Relaxed structures from a DFT study of the ligand transfer O* + TaF5 → O-TaF4* + F*, which hands F to a top Hf atom (originally bonded to 6 O) on bare monoclinic HfO2(-111)

They can include metastable forms and reference structures, such as a clean host or a free molecule. Learned potentials proposed many of the starting structures, and made any amorphous part.

A slab (F5Hf36O72Ta), relaxed in r2SCAN+rVV10 with the first 36 atoms held:
114
Lattice="11.8704 0 0 -4.9449 11.0328 0 0 0 25" pbc="T T F"
O 7.925 3.174 6
O 2.319 6.852 6
O -3.286 10.529 6
O 10.59 0.415 6.448
O 4.985 4.093 6.448
O -0.62 7.771 6.448
O 4.385 0.5 6.553
O -1.22 4.177 6.553
O 5.045 7.855 6.553
O 8.164 0.628 6.949
Hf 9.442 2.306 6.904
O 2.559 4.306 6.949
Hf 3.837 5.984 6.904
O -3.046 7.983 6.949
Hf -1.768 9.662 6.904
O 1.771 1.988 7.136
O 8.036 5.665 7.136
O 2.431 9.343 7.136
Hf 3.791 2.556 7.16
Hf -1.815 6.234 7.16
Hf 4.451 9.911 7.16
Hf 6.25 0.095 7.445
Hf 0.579 0.316 7.425
Hf 0.645 3.773 7.445
Hf 6.844 3.994 7.425
Hf 6.91 7.45 7.445
Hf 1.239 7.671 7.425
O 5.826 2.099 7.943
O 0.221 5.776 7.943
O 6.486 9.454 7.943
O -0.571 2.208 8.154
O 5.695 5.886 8.154
O 0.089 9.564 8.154
O 8.513 3.061 8.492
O 2.908 6.738 8.492
O -2.697 10.416 8.492
O 3.735 2.893 9.132
O -1.878 6.546 9.125
O 4.393 10.241 9.134
O 6.639 0.176 9.502
O 1.028 3.847 9.504
O 7.289 7.537 9.491
O 0.229 0.27 9.732
O 6.492 3.937 9.731
O 0.89 7.619 9.729
Hf 5.483 2.027 10.034
Hf -0.106 5.7 10.042
Hf 6.138 9.377 10.034
O 4.223 0.428 10.209
O 4.869 7.788 10.217
Hf -0.299 2.24 10.307
O -1.378 4.102 10.264
Hf 5.984 5.92 10.268
Hf 0.379 9.59 10.275
O 9.627 1.666 10.547
Hf 8.535 3.528 10.495
Hf 2.923 7.197 10.518
O -1.576 9.036 10.536
Hf -2.667 10.875 10.465
O 4.049 5.349 10.567
Hf 8.371 0.068 10.749
Hf 2.771 3.786 10.748
Hf -2.842 7.44 10.724
O 1.783 1.832 11.04
O 8.03 5.506 11.039
O 2.428 9.178 11.057
O 7.224 1.919 11.289
O 1.622 5.592 11.281
O -3.991 9.283 11.268
O 4.52 2.891 11.641
O -1.085 6.64 11.594
O 5.196 10.267 11.648
O 6.01 6.42 12.265
O 0.388 10.019 12.295
O -0.289 2.539 12.358
O 8.857 3.549 12.633
O -2.396 10.92 12.586
O 3.171 7.21 12.661
O 2.418 3.654 12.833
O -3.184 7.371 12.804
O 3.085 11.014 12.837
Hf 1.503 1.687 13.192
Hf 7.612 1.973 13.343
Hf 7.647 5.475 13.334
Hf -3.607 9.354 13.332
Hf 1.981 5.632 13.445
Hf 2.068 9.092 13.358
O -0.032 5.062 13.512
Hf 4.484 3.215 13.613
O 6.506 3.773 13.601
Hf -1.156 6.887 13.567
Hf 5.136 10.573 13.623
O 0.257 0.124 13.736
O 0.858 7.413 13.72
O 6.355 8.829 13.803
O 5.718 1.453 13.851
Hf -1.301 3.511 13.878
Hf 5.063 7.137 13.859
Hf -0.512 10.794 13.892
O 3.981 5.233 14.129
O 9.492 1.578 14.235
O -1.745 8.97 14.207
O 3.284 1.639 14.279
O -2.377 5.398 14.268
O 3.936 9.029 14.312
O 0.586 2.666 14.814
O 6.594 6.293 14.761
O 1.002 9.936 14.782
F 1.625 5.05 15.494
F -1.135 3.839 16.001
Ta 0.829 3.441 16.527
F 2.616 3.039 16.851
F 0.265 2.008 17.557
F 0.456 4.773 17.785

A slab (F5Hf36O72Ta), relaxed in r2SCAN+rVV10 with the first 36 atoms held:
114
Lattice="11.8704 0 0 -4.9449 11.0328 0 0 0 25" pbc="T T F"
O 7.925 3.174 6
O 2.319 6.852 6
O -3.286 10.529 6
O 10.59 0.415 6.448
O 4.985 4.093 6.448
O -0.62 7.771 6.448
O 4.385 0.5 6.553
O -1.22 4.177 6.553
O 5.045 7.855 6.553
O 8.164 0.628 6.949
Hf 9.442 2.306 6.904
O 2.559 4.306 6.949
Hf 3.837 5.984 6.904
O -3.046 7.983 6.949
Hf -1.768 9.662 6.904
O 1.771 1.988 7.136
O 8.036 5.665 7.136
O 2.431 9.343 7.136
Hf 3.791 2.556 7.16
Hf -1.815 6.234 7.16
Hf 4.451 9.911 7.16
Hf 6.25 0.095 7.445
Hf 0.579 0.316 7.425
Hf 0.645 3.773 7.445
Hf 6.844 3.994 7.425
Hf 6.91 7.45 7.445
Hf 1.239 7.671 7.425
O 5.826 2.099 7.943
O 0.221 5.776 7.943
O 6.486 9.454 7.943
O -0.571 2.208 8.154
O 5.695 5.886 8.154
O 0.089 9.564 8.154
O 8.513 3.061 8.492
O 2.908 6.738 8.492
O -2.697 10.416 8.492
O 3.738 2.895 9.129
O -1.865 6.566 9.129
O 4.397 10.26 9.132
O 6.644 0.182 9.501
O 1.032 3.859 9.502
O 7.295 7.538 9.494
O 0.227 0.272 9.739
O 6.487 3.939 9.732
O 0.887 7.618 9.733
Hf 5.488 2.02 10.03
Hf -0.114 5.704 10.033
Hf 6.132 9.393 10.05
O 4.217 0.428 10.184
O -1.392 4.111 10.201
O 4.869 7.786 10.179
Hf -0.301 2.252 10.306
Hf 5.982 5.927 10.267
Hf 0.384 9.599 10.276
Hf 8.535 3.543 10.489
Hf 2.935 7.22 10.503
Hf -2.664 10.871 10.472
O 9.64 1.682 10.593
O 4.042 5.35 10.578
O -1.559 9.022 10.565
Hf 2.778 3.774 10.73
Hf -2.839 7.432 10.73
Hf 8.393 0.064 10.769
O 1.778 1.83 11.03
O 8.02 5.521 11.025
O 2.423 9.19 11.043
O 7.225 1.925 11.278
O 1.616 5.595 11.281
O -3.975 9.271 11.258
O 4.507 2.874 11.643
O -1.085 6.559 11.647
O 5.16 10.223 11.661
O -0.234 2.74 12.327
O 6.005 6.439 12.269
O 0.405 10.08 12.283
O 8.832 3.616 12.622
O 3.216 7.239 12.62
O -2.348 10.934 12.593
O 2.42 3.669 12.822
O -3.185 7.37 12.808
O 3.069 11.023 12.857
Hf 1.494 1.705 13.177
Hf 7.585 2.01 13.309
Hf 7.648 5.49 13.326
Hf 1.996 5.669 13.337
Hf 2.084 9.13 13.347
Hf -3.612 9.356 13.31
O 0.232 0.123 13.408
Hf 4.457 3.23 13.614
O 6.468 3.803 13.571
Hf -1.139 6.923 13.612
O 0.875 7.45 13.622
Hf 5.128 10.604 13.713
O 5.693 1.482 13.872
Hf -1.31 3.541 13.888
O 0.101 5.102 13.9
Hf 5.071 7.175 13.873
O 6.38 8.837 13.859
Hf -0.511 10.818 13.886
O 9.465 1.642 14.091
O 3.862 5.268 14.211
O -1.729 8.954 14.193
O 3.251 1.678 14.297
O -2.351 5.406 14.274
O 3.93 9.016 14.324
O 0.356 2.383 14.826
O 6.576 6.274 14.763
O 0.994 9.935 14.774
F 10.769 0.113 15.715
F 10.324 3.281 16.004
Ta -0.21 1.771 16.543
F 1.176 0.551 16.813
F 0.711 3.01 17.568
F 10.357 1.478 17.851

A slab (F5Hf36O72Ta), relaxed in r2SCAN+rVV10 with the first 36 atoms held:
114
Lattice="11.8704 0 0 -4.9449 11.0328 0 0 0 25" pbc="T T F"
O 7.925 3.174 6
O 2.319 6.852 6
O -3.286 10.529 6
O 10.59 0.415 6.448
O 4.985 4.093 6.448
O -0.62 7.771 6.448
O 4.385 0.5 6.553
O -1.22 4.177 6.553
O 5.045 7.855 6.553
O 8.164 0.628 6.949
Hf 9.442 2.306 6.904
O 2.559 4.306 6.949
Hf 3.837 5.984 6.904
O -3.046 7.983 6.949
Hf -1.768 9.662 6.904
O 1.771 1.988 7.136
O 8.036 5.665 7.136
O 2.431 9.343 7.136
Hf 3.791 2.556 7.16
Hf -1.815 6.234 7.16
Hf 4.451 9.911 7.16
Hf 6.25 0.095 7.445
Hf 0.579 0.316 7.425
Hf 0.645 3.773 7.445
Hf 6.844 3.994 7.425
Hf 6.91 7.45 7.445
Hf 1.239 7.671 7.425
O 5.826 2.099 7.943
O 0.221 5.776 7.943
O 6.486 9.454 7.943
O -0.571 2.208 8.154
O 5.695 5.886 8.154
O 0.089 9.564 8.154
O 8.513 3.061 8.492
O 2.908 6.738 8.492
O -2.697 10.416 8.492
O 3.742 2.903 9.127
O -1.866 6.583 9.135
O 4.4 10.273 9.123
O 6.641 0.186 9.498
O 1.034 3.861 9.497
O 7.302 7.537 9.498
O 0.226 0.268 9.733
O 6.493 3.947 9.73
O 0.888 7.623 9.737
Hf 5.488 2.021 10.03
Hf -0.122 5.71 10.032
Hf 6.143 9.385 10.054
O 4.21 0.433 10.181
O -1.393 4.109 10.17
O 4.867 7.781 10.151
Hf -0.295 2.245 10.277
Hf 5.984 5.933 10.267
Hf 0.381 9.608 10.278
Hf 8.536 3.554 10.485
Hf 2.936 7.227 10.5
Hf -2.674 10.861 10.48
O 9.657 1.68 10.616
O 4.044 5.356 10.585
O -1.552 9.025 10.581
Hf 2.778 3.782 10.723
Hf 8.389 0.068 10.752
Hf -2.845 7.447 10.762
O 1.776 1.834 11.022
O 8.025 5.529 11.044
O 2.417 9.201 11.049
O 7.229 1.935 11.276
O 1.613 5.598 11.279
O -3.97 9.271 11.278
O 4.513 2.883 11.637
O 5.101 10.157 11.628
O -1.094 6.543 11.664
O -0.199 2.835 12.293
O 6.018 6.471 12.263
O 0.429 10.133 12.281
O 8.873 3.612 12.592
O 3.226 7.243 12.608
O -2.34 10.95 12.605
O 2.422 3.673 12.816
O 8.058 0.036 12.867
O -3.178 7.404 12.857
O 0.134 0.191 13.124
Hf 1.509 1.706 13.158
Hf 7.601 2.04 13.318
Hf 7.669 5.52 13.335
Hf 2.006 5.671 13.333
Hf 2.091 9.142 13.335
Hf -3.598 9.423 13.394
O 6.493 3.833 13.547
Hf 4.475 3.251 13.603
Hf -1.123 6.923 13.627
O 0.887 7.457 13.595
Hf 5.131 10.615 13.652
Hf -1.265 3.503 13.809
O 6.38 8.883 13.847
O 5.721 1.513 13.896
Hf 5.076 7.199 13.859
Hf -0.497 10.83 13.894
O 0.138 5.094 13.968
O 9.464 1.737 14.206
O 3.878 5.282 14.199
O -1.64 8.935 14.152
O 3.278 1.71 14.263
O -2.325 5.358 14.294
O 3.932 9.021 14.298
O 6.588 6.306 14.76
O 1.021 9.951 14.77
O 0.31 2.284 14.859
F -3.436 10.799 15.249
F 5.865 10.997 15.651
Ta 0.423 1.102 16.407
F 2.003 1.857 17.017
F -0.791 2.145 17.339
F -4.453 10.8 17.724

A slab (F5Hf36O72Ta), relaxed in r2SCAN+rVV10 with the first 36 atoms held:
114
Lattice="11.8704 0 0 -4.9449 11.0328 0 0 0 25" pbc="T T F"
O 7.925 3.174 6
O 2.319 6.852 6
O -3.286 10.529 6
O 10.59 0.415 6.448
O 4.985 4.093 6.448
O -0.62 7.771 6.448
O 4.385 0.5 6.553
O -1.22 4.177 6.553
O 5.045 7.855 6.553
O 8.164 0.628 6.949
Hf 9.442 2.306 6.904
O 2.559 4.306 6.949
Hf 3.837 5.984 6.904
O -3.046 7.983 6.949
Hf -1.768 9.662 6.904
O 1.771 1.988 7.136
O 8.036 5.665 7.136
O 2.431 9.343 7.136
Hf 3.791 2.556 7.16
Hf -1.815 6.234 7.16
Hf 4.451 9.911 7.16
Hf 6.25 0.095 7.445
Hf 0.579 0.316 7.425
Hf 0.645 3.773 7.445
Hf 6.844 3.994 7.425
Hf 6.91 7.45 7.445
Hf 1.239 7.671 7.425
O 5.826 2.099 7.943
O 0.221 5.776 7.943
O 6.486 9.454 7.943
O -0.571 2.208 8.154
O 5.695 5.886 8.154
O 0.089 9.564 8.154
O 8.513 3.061 8.492
O 2.908 6.738 8.492
O -2.697 10.416 8.492
O 3.75 2.906 9.113
O -1.871 6.588 9.135
O 4.389 10.26 9.138
O 6.643 0.175 9.501
O 1.03 3.859 9.491
O 7.303 7.539 9.502
O 0.229 0.268 9.735
O 6.487 3.939 9.739
O 0.895 7.633 9.732
Hf 5.508 2.009 10.043
Hf -0.131 5.711 10.026
Hf 6.142 9.39 10.054
O 4.207 0.42 10.176
O -1.39 4.11 10.194
O 4.875 7.79 10.183
Hf -0.309 2.255 10.269
Hf 6.001 5.924 10.282
Hf 0.378 9.607 10.272
Hf 8.516 3.53 10.499
Hf 2.94 7.233 10.496
Hf -2.674 10.839 10.472
O 9.649 1.679 10.557
O 4.057 5.353 10.588
O -1.56 9.022 10.584
Hf 2.789 3.789 10.679
Hf 8.378 0.101 10.783
Hf -2.86 7.441 10.776
O 1.779 1.826 10.997
O 8.051 5.517 11.048
O 2.42 9.207 11.078
O 7.234 1.915 11.294
O 1.616 5.604 11.26
O -3.987 9.281 11.309
O 4.436 2.801 11.606
O -1.083 6.569 11.645
O 5.175 10.265 11.649
O -0.214 2.732 12.314
O 6.05 6.466 12.257
O 0.41 10.143 12.281
O 8.928 3.55 12.579
O 3.233 7.226 12.591
O -2.446 10.937 12.624
O 2.43 3.679 12.784
O 8.038 0.039 12.911
O -3.178 7.373 12.88
Hf 1.564 1.778 13.088
O 6.404 3.852 13.17
Hf 2.011 5.67 13.312
Hf 2.069 9.133 13.333
Hf 7.673 5.445 13.375
Hf 7.635 2.08 13.472
Hf -3.562 9.351 13.474
Hf 4.493 3.262 13.553
Hf -1.105 6.904 13.602
O 0.908 7.447 13.631
O 6.357 8.829 13.724
Hf 5.058 10.526 13.664
O 0.23 0.256 13.776
Hf -1.304 3.492 13.84
Hf 5.084 7.159 13.833
O 5.717 1.557 13.937
O 0.135 5.07 13.875
Hf -0.485 10.844 13.895
O 9.727 1.542 14.137
O -1.597 8.93 14.128
O 3.878 5.255 14.178
O 3.252 1.685 14.26
O -2.284 5.376 14.265
O 3.889 8.965 14.304
O 6.564 6.237 14.768
O 1.016 9.976 14.774
O 0.439 2.471 14.888
F 8.099 3.291 15.028
F -3.61 10.13 15.54
Ta 0.213 0.853 15.799
F 5.683 10.54 15.774
F 1.614 1.057 16.992
F 10.906 1.624 17.015

A slab (F5Hf36O72Ta), relaxed in r2SCAN+rVV10 with the first 36 atoms held:
114
Lattice="11.8704 0 0 -4.9449 11.0328 0 0 0 25" pbc="T T F"
O 7.925 3.174 6
O 2.319 6.852 6
O -3.286 10.529 6
O 10.59 0.415 6.448
O 4.985 4.093 6.448
O -0.62 7.771 6.448
O 4.385 0.5 6.553
O -1.22 4.177 6.553
O 5.045 7.855 6.553
O 8.164 0.628 6.949
Hf 9.442 2.306 6.904
O 2.559 4.306 6.949
Hf 3.837 5.984 6.904
O -3.046 7.983 6.949
Hf -1.768 9.662 6.904
O 1.771 1.988 7.136
O 8.036 5.665 7.136
O 2.431 9.343 7.136
Hf 3.791 2.556 7.16
Hf -1.815 6.234 7.16
Hf 4.451 9.911 7.16
Hf 6.25 0.095 7.445
Hf 0.579 0.316 7.425
Hf 0.645 3.773 7.445
Hf 6.844 3.994 7.425
Hf 6.91 7.45 7.445
Hf 1.239 7.671 7.425
O 5.826 2.099 7.943
O 0.221 5.776 7.943
O 6.486 9.454 7.943
O -0.571 2.208 8.154
O 5.695 5.886 8.154
O 0.089 9.564 8.154
O 8.513 3.061 8.492
O 2.908 6.738 8.492
O -2.697 10.416 8.492
O 3.745 2.885 9.126
O -1.878 6.556 9.133
O 4.389 10.243 9.13
O 6.636 0.181 9.499
O 1.027 3.855 9.501
O 7.297 7.53 9.498
O 0.227 0.272 9.741
O 6.496 3.935 9.736
O 0.883 7.615 9.727
Hf 5.491 2.013 10.034
Hf -0.124 5.708 10.031
Hf 6.147 9.387 10.058
O 4.215 0.425 10.223
O -1.383 4.103 10.248
O 4.88 7.786 10.218
Hf -0.305 2.25 10.318
Hf 5.991 5.917 10.267
Hf 0.38 9.594 10.269
Hf 8.537 3.533 10.505
O 4.039 5.347 10.536
Hf 2.935 7.214 10.496
O -1.568 9.019 10.546
Hf -2.679 10.838 10.473
O 9.63 1.681 10.562
Hf 2.787 3.783 10.704
Hf 8.387 0.066 10.751
Hf -2.854 7.446 10.757
O 1.807 1.822 10.999
O 2.416 9.182 11.038
O 8.035 5.513 11.05
O 7.229 1.917 11.292
O 1.613 5.587 11.273
O -3.991 9.28 11.285
O 4.528 2.898 11.636
O -1.083 6.584 11.635
O 5.177 10.28 11.638
O 5.97 6.321 12.275
O 0.379 10.041 12.282
O -0.234 2.608 12.366
O 3.207 7.205 12.599
O -2.466 10.907 12.629
O 8.836 3.573 12.662
O 2.425 3.65 12.796
O -3.207 7.382 12.832
O 3.04 10.981 12.838
Hf 1.53 1.745 13.102
Hf 7.611 1.977 13.336
Hf 7.65 5.466 13.339
Hf 1.996 5.641 13.333
Hf 2.049 9.087 13.333
Hf -3.602 9.324 13.464
Hf 4.49 3.212 13.61
O 6.494 3.771 13.65
Hf -1.126 6.903 13.599
O 6.302 8.804 13.646
O 0.892 7.406 13.66
Hf 5.023 10.522 13.672
O 0.221 0.197 13.8
O 5.703 1.451 13.843
O 0.109 5.046 13.867
Hf 5.058 7.14 13.851
Hf -0.506 10.791 13.888
Hf -1.331 3.534 13.999
O 9.491 1.527 14.099
O -1.63 8.898 14.132
O 3.858 5.233 14.207
O -2.352 5.426 14.24
O 3.271 1.66 14.254
O 3.871 8.956 14.317
O 6.585 6.308 14.761
O 0.999 9.931 14.772
O 0.515 2.349 14.944
F -3.705 9.926 15.558
F 5.646 10.624 15.752
Ta 0.358 0.749 15.866
F 10.134 3.426 15.87
F 1.97 0.88 16.778
F -0.565 1.324 17.354

A slab (F5Hf36O72Ta), relaxed in r2SCAN+rVV10 with the first 36 atoms held:
114
Lattice="11.8704 0 0 -4.9449 11.0328 0 0 0 25" pbc="T T F"
O 7.925 3.174 6
O 2.319 6.852 6
O -3.286 10.529 6
O 10.59 0.415 6.448
O 4.985 4.093 6.448
O -0.62 7.771 6.448
O 4.385 0.5 6.553
O -1.22 4.177 6.553
O 5.045 7.855 6.553
O 8.164 0.628 6.949
Hf 9.442 2.306 6.904
O 2.559 4.306 6.949
Hf 3.837 5.984 6.904
O -3.046 7.983 6.949
Hf -1.768 9.662 6.904
O 1.771 1.988 7.136
O 8.036 5.665 7.136
O 2.431 9.343 7.136
Hf 3.791 2.556 7.16
Hf -1.815 6.234 7.16
Hf 4.451 9.911 7.16
Hf 6.25 0.095 7.445
Hf 0.579 0.316 7.425
Hf 0.645 3.773 7.445
Hf 6.844 3.994 7.425
Hf 6.91 7.45 7.445
Hf 1.239 7.671 7.425
O 5.826 2.099 7.943
O 0.221 5.776 7.943
O 6.486 9.454 7.943
O -0.571 2.208 8.154
O 5.695 5.886 8.154
O 0.089 9.564 8.154
O 8.513 3.061 8.492
O 2.908 6.738 8.492
O -2.697 10.416 8.492
O 3.737 2.9 9.133
O -1.865 6.585 9.114
O 4.394 10.261 9.131
O 6.65 0.194 9.506
O 1.03 3.844 9.497
O 7.296 7.534 9.495
O 0.236 0.285 9.728
O 6.499 3.93 9.74
O 0.883 7.631 9.734
Hf 5.482 2.026 10.03
Hf -0.099 5.705 10.035
Hf 6.138 9.377 10.031
O 4.209 0.431 10.157
O -1.391 4.103 10.2
O 4.874 7.784 10.184
Hf -0.293 2.255 10.295
Hf 5.979 5.921 10.279
Hf 0.385 9.607 10.287
Hf 8.544 3.531 10.496
Hf 2.92 7.208 10.507
Hf -2.668 10.892 10.466
O 9.639 1.677 10.587
O 4.052 5.342 10.553
O -1.553 9.035 10.622
Hf -2.844 7.438 10.712
Hf 8.388 0.066 10.763
Hf 2.765 3.798 10.752
O 8.039 5.501 11.048
O 1.781 1.844 11.051
O 2.431 9.203 11.063
O 7.225 1.919 11.334
O 1.621 5.589 11.252
O -3.988 9.312 11.262
O 4.509 2.869 11.639
O -1.17 6.495 11.596
O 5.191 10.243 11.624
O -0.22 2.729 12.326
O 6.017 6.406 12.276
O 0.446 10.235 12.26
O 3.275 7.198 12.572
O -2.433 10.972 12.605
O 8.916 3.526 12.676
O -3.178 7.426 12.794
O 8.088 0.008 12.896
O 2.418 3.699 12.861
O 0.782 7.558 13.138
Hf 1.52 1.764 13.207
Hf 7.661 5.509 13.332
Hf 2.063 9.097 13.341
Hf -3.61 9.388 13.323
Hf 7.633 1.99 13.353
Hf 2.065 5.749 13.441
Hf -1.14 7.025 13.524
Hf 4.519 3.227 13.596
O 6.549 3.781 13.551
Hf 5.117 10.425 13.647
O 6.377 8.784 13.724
O 0.222 0.195 13.824
Hf -1.202 3.742 13.832
O 5.78 1.486 13.938
O 0.109 5.254 13.854
Hf 5.035 7.087 13.897
Hf -0.495 10.843 13.878
O 4.074 5.173 14.085
O -2.331 5.488 14.226
O -1.724 9.011 14.171
O 9.704 1.482 14.347
O 3.301 1.679 14.28
O 3.925 8.937 14.267
O 0.406 2.61 14.821
O 6.627 6.291 14.773
O 0.963 9.887 14.764
F 2.34 6.799 15.102
Ta 11.148 1.43 15.809
F 10.22 3.344 15.837
F 5.485 10.61 15.811
F 0.846 0.605 16.439
F 10.611 1.665 17.566

A slab (F5Hf36O72Ta), relaxed in r2SCAN+rVV10 with the first 36 atoms held:
114
Lattice="11.8704 0 0 -4.9449 11.0328 0 0 0 25" pbc="T T F"
O 7.925 3.174 6
O 2.319 6.852 6
O -3.286 10.529 6
O 10.59 0.415 6.448
O 4.985 4.093 6.448
O -0.62 7.771 6.448
O 4.385 0.5 6.553
O -1.22 4.177 6.553
O 5.045 7.855 6.553
O 8.164 0.628 6.949
Hf 9.442 2.306 6.904
O 2.559 4.306 6.949
Hf 3.837 5.984 6.904
O -3.046 7.983 6.949
Hf -1.768 9.662 6.904
O 1.771 1.988 7.136
O 8.036 5.665 7.136
O 2.431 9.343 7.136
Hf 3.791 2.556 7.16
Hf -1.815 6.234 7.16
Hf 4.451 9.911 7.16
Hf 6.25 0.095 7.445
Hf 0.579 0.316 7.425
Hf 0.645 3.773 7.445
Hf 6.844 3.994 7.425
Hf 6.91 7.45 7.445
Hf 1.239 7.671 7.425
O 5.826 2.099 7.943
O 0.221 5.776 7.943
O 6.486 9.454 7.943
O -0.571 2.208 8.154
O 5.695 5.886 8.154
O 0.089 9.564 8.154
O 8.513 3.061 8.492
O 2.908 6.738 8.492
O -2.697 10.416 8.492
O 3.736 2.896 9.133
O -1.874 6.543 9.128
O 4.393 10.244 9.128
O 6.633 0.18 9.501
O 1.028 3.855 9.505
O 7.296 7.54 9.494
O 0.222 0.267 9.733
O 6.494 3.937 9.738
O 0.884 7.611 9.728
Hf 5.474 2.033 10.045
Hf -0.104 5.695 10.041
Hf 6.138 9.379 10.032
O 4.225 0.422 10.213
O 4.866 7.789 10.192
Hf -0.31 2.248 10.307
O -1.382 4.099 10.269
Hf 5.99 5.922 10.264
Hf 0.378 9.586 10.269
O 9.621 1.665 10.55
Hf 8.535 3.522 10.51
Hf 2.926 7.2 10.509
O -1.576 9.03 10.535
Hf -2.664 10.867 10.458
O 4.055 5.354 10.574
Hf 8.362 0.069 10.739
Hf -2.837 7.434 10.73
Hf 2.787 3.785 10.756
O 1.771 1.833 11.001
O 8.046 5.5 11.039
O 2.416 9.181 11.03
O 7.217 1.919 11.298
O 1.624 5.583 11.293
O -3.984 9.295 11.272
O -1.071 6.623 11.608
O 5.171 10.249 11.639
O 4.51 2.88 11.657
O 6.058 6.476 12.234
O 0.368 9.971 12.308
O -0.3 2.533 12.371
O 3.159 7.252 12.632
O -2.372 10.962 12.596
O 8.832 3.543 12.679
O 2.422 3.633 12.842
O -3.17 7.384 12.802
O 3.024 10.989 12.81
Hf 1.427 1.672 13.101
Hf 7.585 1.955 13.347
Hf 7.664 5.483 13.324
Hf 2.091 9.073 13.329
Hf -3.602 9.361 13.332
Hf 1.987 5.631 13.43
O 6.493 3.778 13.584
O -0.005 5.059 13.631
Hf -1.135 6.886 13.58
Hf 5.118 10.575 13.61
O 0.237 0.12 13.682
Hf 4.514 3.281 13.664
O 0.879 7.402 13.743
Hf 5.086 7.163 13.827
O 6.383 8.84 13.827
O 5.627 1.458 13.868
Hf -0.491 10.737 13.914
Hf -1.335 3.529 14.001
O 4.043 5.3 13.968
O 9.458 1.492 14.149
O -1.741 8.975 14.22
O -2.375 5.435 14.264
O 3.941 9.026 14.303
O 3.086 1.696 14.451
O 6.592 6.289 14.741
O 1.019 9.913 14.783
O 0.659 2.589 14.892
F 1.961 4.75 15.394
F 4.04 3.385 15.895
F 10.227 3.448 15.89
Ta 2.14 2.761 15.986
F 2.15 1.1 16.841
F 1.714 3.488 17.642
